First-principles data

## Lu2RhNi in P4/mmm
MS-PBEl results
formation energy: -0.7 eV per atom

## Ba2ZrTiN4 in P4mm
MACE-MPA-0 (machine-learned potential) results
formation energy: -1.3 eV per atom

## W2CrSe4Te2 in P3m1
DFT (r2SCAN) results
remark: not the ground state; doubtful: it includes the strain energy of another functional's geometry
formation energy: -0.4 eV per atom

## Ba3SnTe4 in Pm-3m
DFT (r2SCAN) results
formation energy: -1.6 eV per atom

## PbGe8Si3 in P3m1
DFT (r2SCAN) results
formation energy: 0.1 eV per atom

## Ag4Pt2GaGe in P-6m2
BLYP results
remark: doubtful: it includes the strain energy of another functional's geometry
formation energy: -0.1 eV per atom

## ordered In0.8Al0.2N in I-4m2
DFT (r2SCAN) results
formation energy: -0.3 eV per atom

## VAu in Cmmm
hybrid DFT (HSE06) results
remark: doubtful: it includes the strain energy of another functional's geometry
formation energy: 0.1 eV per atom

## Y2ZrZn in P4mm
hybrid DFT (HSE06) results
remark: doubtful: it includes the strain energy of another functional's geometry
formation energy: -0.1 eV per atom

## SnSiSSe3 in P3m1
r2SCAN+D3(BJ) results
formation energy: -0.4 eV per atom

## CaZn3O4 in R-3m
MACE-MPA-0+D3(BJ) (machine-learned potential) results
formation energy: -1.9 eV per atom

## InGa2AlP4 in I-42m
DFT (r2SCAN) results
formation energy: -0.5 eV per atom

## Ca2AgSn in Fm-3m
hybrid DFT (HSE06) results
formation energy: -0.5 eV per atom

## Mg2RuSn in P63/mmc
vdW-DF2 results
formation energy: -0.1 eV per atom

## Hf5TiMo2Ga4 in Cm
SevenNet-0 (machine-learned potential) results
formation energy: -0.4 eV per atom

## Sc2Mg in Cmcm
DFT (LDA) results
remark: doubtful: it includes the strain energy of another functional's geometry
formation energy: 0.0 eV per atom

## GaAlB2Sb4 in Cm
SCAN+rVV10 results
remark: doubtful: it includes the strain energy of another functional's geometry
formation energy: 0.2 eV per atom

## In4GaAs2Sb3 in R3m
TPSS results
remark: doubtful: it includes the strain energy of another functional's geometry
formation energy: -0.1 eV per atom

## Y3ScPt4Sb4 in P-43m
DFT (LDA) results
formation energy: -1.2 eV per atom

## RhPt2Zn in I-4m2
MS2 results
formation energy: -0.2 eV per atom

## Sr2AuN in R-3m
MACE-MPA-0 (machine-learned potential) results
formation energy: -0.6 eV per atom

## Zr2Si in P63/mmc
rSCAN results
remark: doubtful: it includes the strain energy of another functional's geometry
formation energy: -0.7 eV per atom
expt.: Zr2Si (tetragonal, I4/mcm): formation enthalpy = -208.5 kJ/mol

## Li2BiSbTe4 in P2/m
DFT (PBEsol) results
formation energy: -0.5 eV per atom

## ordered K0.75Rb0.25F in Cmmm
DFT (PBEsol) results
formation energy: -2.7 eV per atom

## Y2ScAlS6 in R3
DFT (LDA) results
formation energy: -1.9 eV per atom

## ordered NiGa0.5Al0.5 in P4/mmm
DFT (LDA) results
formation energy: -0.6 eV per atom

## In3Al3P5Sb in Cm
DFT (PBEsol) results
formation energy: -0.3 eV per atom

## Zr3V3SiAs2 in P-62m
AM05 results
remark: doubtful: it includes the strain energy of another functional's geometry
formation energy: -0.8 eV per atom

## Ta2Pd in Fmmm
RPA@r2SCAN results
formation energy: -0.2 eV per atom

## AlGa3AsSb3 in Pmm2
optB88-vdW results
formation energy: -0.2 eV per atom

## PtAgCu2 in P4mm
DFT (PBEsol) results
formation energy: 0.0 eV per atom

## K3Sc2AlSb3H3 in R3
r2SCAN+SOC results
formation energy: -0.5 eV per atom